First-principles data

ωB97X-D3(BJ) gives the abstraction AlCl3(g) + GeH3(g) → AlCl2(g) + GeH3Cl(g) an Al Hirshfeld charge (first product) of 0.41 e, a Ge–Cl internuclear separation for the new bond in the second-listed product of 2.15 Å, a Mayer bond order of the new Ge-Cl bond in the second product of 1.01 and a Ge Hirshfeld charge (product 2) of 0.33 e.